First-principles data

| Crystal | Space group | Functional | Polycrystalline longitudinal sound velocity [km s⁻¹] | S-wave velocity of the polycrystalline material [km s⁻¹] | Elastic-constant Debye temperature TD [K] |
|---|---|---|---|---|---|
| AgCaSrAs | F-43m | MACE-MPA-0 (machine-learned potential) | 3.203 | 1.665 | 185.5 |
| Sn2TiZr4Hf | C2/m | PBEsol | 4.348 | 2.016 | 246.0 |
| Sn4Ge2Si3C3 | P1 | MACE-MPA-0 (machine-learned potential) | 4.817 | 2.366 | 293.6 |
| Al3PdTaTi | Amm2 | PBEsol | 5.628 | 2.961 | 395.9 |